Formula  Symmetry  Functional  Result
Sc12In3Sn  P4/mmm  r²SCAN  compression modulus 67 GPa
Li3MnTi2S6  C2/m  r²SCAN  conduction-band effective mass at 2° from the a axis 0.63 m_e; electron effective mass along b 2.1 m_e; electron effective mass at 2° from the normal to the ab plane 11 m_e